## CsTiSeS2 (P-1), (100) surface, 10.8 Å film
HSEsol+SOC results
calculated bandgap energy: 1.90 eV

## PaO2 (protactinium(IV) oxide) (#225), (110)-oriented surface, 5.7 Å film
r2SCAN+SOC results
density of states within about 0.2 eV of the Fermi energy: 1.207 states/eV per atom

## V5Cr3, (110)-oriented slab, about 8 Å thick, with Fe for the outermost Cr
r2SCAN results
density of states within about 0.2 eV of the Fermi energy: 0.978 states/eV per atom

## ZrPd2Cu, (100)-oriented slab, about 8 Å thick ({110} on the underlying tetragonal axes), with Ni for the outermost Cu
HSE06 results
calculated bandgap energy: 0.00 eV

## K2SnSeTe (#2)
HSE06 results
calculated largest spacing between adjacent energy levels near the Fermi level: 1.276 eV
calculated E_LUMO − E_HOMO: 1.276 eV

## Ti5AlSn2 (#140), (101)-oriented surface, 11.5 Å film
MGGAC results
work function Φ: 3.96 eV

## Sc2IrPt (#123), (110)-oriented surface, 9.1 Å film
N12 results
remark: doubtful
density of states within about 0.2 eV of the Fermi energy: 0.637 states/eV per atom

## Pd5Se2 (C2/c)
MACE-MPA-0 (machine-learned potential) results
bulk modulus B_0: 105 GPa